Compound; Space group; System; Theory; Volume [Å³/atom]
LiScPtSi; No. 216; +2% biaxial strain in the (001) plane; PBEsol; 14.7
LaAgSeTe; No. 166; -; mBEEF; 29.7
HfTiCo2W2; No. 44; -; PBEsol; 14.9
IrNi5; No. 65; -0.75% biaxial strain in the (010) plane; PBEsol; 11.0